{"formula": "lutetium niobium nitride (LuNbN2)", "sg": "P63/mmc", "xc": "DFT (r2SCAN)", "principal EFG component V_zz at N [10²¹ V/m²]": -1.13, "N quadrupolar asymmetry parameter η_Q": 0.00, "upper NQR transition frequency ν_+ of ¹⁴N [MHz]": 0.418}
{"formula": "hexagonal antiperovskite Ba3BiN", "xc": "DFT (r2SCAN)", "principal EFG component V_zz at N [10²¹ V/m²]": -0.74, "N quadrupolar asymmetry parameter η_Q": 0.00, "¹⁴N NQCC [MHz]": 0.365}